Computed values

Crystal  Space group  Case  Functional  Remark  Electron effective mass [m_e]
monoclinic C₆N₆S₃  P2₁, #4  -  BEEF-vdW  -  1.39
monoclinic TeBr₃  Cm, #8  -  rev-vdW-DF2  doubtful  1.77
tetragonal carbon bisulfide  P4₂/mnm, #136  -  r²SCAN+D3(BJ)  doubtful  1.51
triclinic C₂₄H₁₆F₄I₂N₂  P1̄, #2  [010] axis strained uniaxially by -1.2%  r²SCAN+D3(BJ)  doubtful: the cells may differ in a second way, such as a distortion that only some of them made, so their differences needn't come from the stated change  4.29
trigonal MgBeZn₄Se₆  P3m1, #156  -  GLLB-SC  -  0.15
trigonal TeAsBr  P3m1, #156  -  r²SCAN+rVV10  -  0.24
tetragonal Tl₂CdSiS₄  I4̄2m, #121  fixed Tl₂CdGeS₄ cell  DFT (r2SCAN)  -  0.41
monoclinic Ag₂SbAlTe₄  C2, #5  -  DFT (r2SCAN)  -  0.54